Compound	Symmetry	Case	Theory	Result
rutile SnO2	-	Sn-site Ca (Ca(Sn)), charge 0, spin 1, about C2v symmetry	HSE06 hybrid DFT	N↑ − N↓ summed over all Ca atoms -0.01 electrons; N↑ − N↓ summed over all O atoms 2.04 electrons; N↑ − N↓ summed over all Sn atoms -0.03 electrons
β-Ga2O3	C2/m	Si–Ca complex (Si(Ga)–Ca(Ga)), charge +1, spin 1/2, on the Ga site with 4 O at a mean 1.84 Å and the Ga site with 6 O at a mean 2.00 Å, about C1 symmetry	PBEsol on HSE06 geometries	N↑ − N↓ summed over all Ca atoms 0.00 electrons; N↑ − N↓ summed over all Ga atoms -0.01 electrons; N↑ − N↓ summed over all O atoms 1.02 electrons; N↑ − N↓ summed over all Si atoms 0.00 electrons